r2SCAN+rVV10 predicts that SnPb2O4 (space group P1) has a mean interatomic distance between lead and its 3 nearest neighbouring atoms of 2.201 Å.

r²SCAN gives SnPbHgO2Cl2 (space group Cm) a mean interatomic distance between lead and its 3 nearest neighbouring atoms of 2.450 Å and a mean interatomic distance between tin and its 3 nearest neighbouring atoms of 2.254 Å.

r²SCAN predicts that SnPbCd2SeTe3 (space group Pm) has a mean interatomic distance between lead and its 3 nearest neighbouring atoms of 3.104 Å and a mean interatomic distance between tin and its 3 nearest neighbouring atoms of 2.968 Å.

r²SCAN gives Ba2Sn3PbO6 (space group P1) a mean interatomic distance between lead and its 3 nearest neighbouring atoms of 2.237 Å.